Compound; System; Method; Remark; Result
hydroxylated bixbyite In2O3(111) with 3.4×10¹⁴ cm⁻² bridging OH groups; reaction OH* + H2O2 → OOH* + H2O (surface group's replacement), lateral cell area of 1.78 nm²; ωB97M-V//r²SCAN+rVV10; not checked against measurements; "pre-reaction adsorption energy, negative when bound -1.39 eV; energy change on going from the separated reactants to the separated products -0.37 eV; E(adsorbed products) − E(separated reactants), before desorption -1.04 eV; energy cost of desorbing the gaseous product from the surface 0.67 eV"
bare rutile GeO2(110); etch step SOCl2(g) → Cl (on 1 Ge) + SOCl (on 1 Ge and 1 O) (SOCl2 breaking its S-Cl bond), 1.07 nm² cell; r²SCAN+rVV10; "not checked against measurements; sensitive to the slab's thickness"; "initial-state adsorption energy E_ad (negative for binding) -1.10 eV; reaction energy ΔE_r (product relative to isolated reactants) -1.74 eV"
(2×1)-reconstructed Si(100) surface with each dimer atom capped by a single F; "etch step (*Si)2(*SiF)SnF + HF(g) → (*Si)2SnF2 + *SiHF (HF breaking the Sn-Si dimer bond; Sn in place of the reacting Si atom), 1.18 nm² slab model"; HSE06-D3(BJ)//r²SCAN+rVV10; not checked against measurements; initial-state adsorption energy E_ad (negative for binding) -0.55 eV
OH-terminated amorphous InGaZnO4 (6.9 OH/nm²); "reaction O-SnBr3* + H2O → O-SnBr2(OH)* + HBr (co-reactant's ligand exchange; following O-H* + SnBr4 → O-SnBr3* + HBr; the grafted Sn is bonded to three O of the surface), lateral cell area of 1.16 nm²"; ωB97M-V//r²SCAN+rVV10; "not checked against measurements; one patch of a glass that a learned potential made"; "pre-reaction adsorption energy, negative when bound -1.08 eV; energy of reaction from isolated reactants to isolated products, at the best site identified 0.32 eV"
a-Si2N2O (1.7 NH2 nm⁻², 3.4 OH nm⁻², 3.4 NH nm⁻²); etch step (*N)(*O)2SiF + H2O(g) → (*N)(*O)SiF(OH) + *OH (H2O breaking the Si-O back bond), at the Si initially bonded to F (1.59 Å), O (1.62 Å), O (1.62 Å) and N (1.70 Å), breaking its 1.62 Å bond, 1.18 nm² cell; r²SCAN+rVV10; "not checked against measurements; one patch of a glass that a learned potential made; one site of one small amorphous model; the surface is metastable, as it has a lower form"; initial-state adsorption energy E_ad (negative for binding) -0.84 eV
H/Ge(111) at a coverage of one H on every top-layer Ge atom; etch step (*Ge)SiHCl2 + H2O(g) → *GeH + SiHCl2(OH)(g) (H2O breaking the last Si-Ge back bond), 1.25 nm² slab model; RPBE//r²SCAN+rVV10; not checked against measurements; "initial-state adsorption energy E_ad (negative for binding) 0.05 eV; ΣE(isolated products) − ΣE(isolated reactants) -0.87 eV; reaction energy ΔE_r (free reactants to adsorbed products, desorption excluded) -0.64 eV; energy required to desorb the volatile reaction product -0.23 eV"
clean copper (111) surface; reaction AlCl3 → AlCl2* + Cl* (dissociative adsorption), lateral cell area of 0.88 nm²; r²SCAN+rVV10; not checked against measurements; "pre-reaction adsorption energy, negative when bound -1.62 eV; ΔE_rxn from the separated reactants to the product -1.55 eV"
NH2/NH-terminated β-Si3N4(0001) (6.0 NH2/nm², 6.0 NH/nm²); etch step (*N)2(*NH)SiH + HCl(g) → (*N)2(*NH)SiCl + H2(g) (HCl replacing H), 1.50 nm² slab model; HSE06-D3(BJ)//r²SCAN+rVV10 with a ωB97M-V cluster correction; "not checked against measurements; a proton is already shared or passed in the adsorbed state"; initial-state adsorption energy E_ad (negative for binding) -1.04 eV
α-cristobalite SiO2(101) terminated by 4.9 non-geminal single silanol groups per nm²; "reaction O-Cu(dmap)* + H2 → O-CuH* + Hdmap (co-reactant's ligand exchange; following O-H* + Cu(dmap)2 → O-Cu(dmap)* + Hdmap; the grafted Cu is bonded to one O and one OH of the surface; dmap = 1-dimethylamino-2-propoxo), lateral cell area of 1.63 nm²"; r²SCAN+rVV10; "not checked against measurements; the reference surface relaxed to a lower form"; "pre-reaction adsorption energy, negative when bound -0.06 eV; energy change on going from the separated reactants to the separated products 2.01 eV; E(adsorbed products) − E(separated reactants), before desorption 0.39 eV; energy cost of desorbing the gaseous product from the surface 1.61 eV"
clean AlN(0001) (2×2) Al-adatom surface; "reaction B(C2H5)3(g) → B(C2H5)2* + C2H5* (dissociative adsorption; B(C2H5)2 goes to the Al adatom and C2H5 to the Al rest atom) at an adatom and the nearest rest atom (bare Al and bare Al), lateral cell size 1.00 nm²"; HSE06-D3(BJ)//r²SCAN+rVV10; not checked against measurements; "reactant E_ad (negative for exothermic adsorption) -1.73 eV; ΔE_rxn (separated reactants → product) -1.36 eV"
bare (0001) surface of hexagonal La2O3; etch step CH2F2(g) → CH2F (on 1 La and 1 O) + F (on 3 La), with the surface's La-O formed (CH2F2 breaking its C-F bond), 1.20 nm² slab model; rev-vdW-DF2//r²SCAN+rVV10; not checked against measurements; "initial-state adsorption energy E_ad (negative for binding) -0.34 eV; reaction energy ΔE_r (product relative to isolated reactants) -1.73 eV"
β-phase PbF2(111); ligand transfer F* + SiHCl(CH3)2 → Cl* + SiHF(CH3)2, which hands Cl to a top Pb atom (originally bonded to 7 F), A = 1.35 nm² per surface cell; HSE06-D3(BJ)//r²SCAN+rVV10; not checked against measurements; binding energy of the reactant on the surface before reaction (negative if bound) -0.55 eV
InP (111)A (clean, 2x2 reconstruction); "reaction PH2C(CH3)3(g) → PHC(CH3)3* + H* (dissociative adsorption; PHC(CH3)3 goes to the In atom and H to the P atom) at two bonded surface atoms (bare In and bare P), lateral cell area of 1.80 nm²"; ωB97M-V//r²SCAN+rVV10; not checked against measurements; "pre-reaction adsorption energy, negative when bound -0.84 eV; ΔE_rxn from the separated reactants to the product -0.74 eV"
uncovered monoclinic WO3(001); reaction TiCl4 → TiCl3* + Cl* (dissociative adsorption), lateral cell area of 1.08 nm²; HSE06-D3(BJ)//r²SCAN+rVV10; not checked against measurements; "pre-reaction adsorption energy, negative when bound -1.08 eV; ΔE_rxn from the separated reactants to the product -0.68 eV; E_rxn at the most stable site found (product vs. separated reactants) -0.56 eV"
bare SrO-terminated tetragonal SrTiO3(001); etch step CF3I(g) → CF3 (on 1 O and 2 Sr) + I (on 2 Sr), with the surface's Ti-O, Sr-O and Sr-O parted (CF3I breaking its C-I bond), A = 1.21 nm² per surface cell; r²SCAN+rVV10; not checked against measurements; "binding energy of the reactant on the surface before reaction (negative if bound) -0.95 eV; ΔE from the separated reactants to the product -3.68 eV"
clean rhodium (111) surface; reaction NH3 → NH2* + H* (dissociative adsorption), lateral cell area of 0.99 nm²; RPBE//r²SCAN+rVV10; "not checked against measurements; its electronic state is in doubt; r2SCAN+rVV10's magnetism here may be an artefact"; "pre-reaction adsorption energy, negative when bound -0.58 eV; ΔE_rxn from the separated reactants to the product -0.23 eV"